Calculated properties

MnFe5Al4 (space group P4/mmm) | optB86b-vdW+SOC | average DOS within approximately ±0.2 eV of the Fermi level 1.098 states/eV per atom | largest local spin magnetic moment μ_spin 1.775 μ_B | largest absolute orbital contribution to an atom's magnetic moment 0.039 μ_B
Au4Si (space group I-42m) | r2SCAN+rVV10 | average DOS within approximately ±0.2 eV of the Fermi level 0.102 states/eV per atom
bismuth titanium oxide BiTiO3 (space group P63/mmc) | PBEsol | average DOS within approximately ±0.2 eV of the Fermi level 0.588 states/eV per atom
Co-Cu-Sn compound CoCuSn6 (space group R-3) | LDA | average DOS within approximately ±0.2 eV of the Fermi level 0.556 states/eV per atom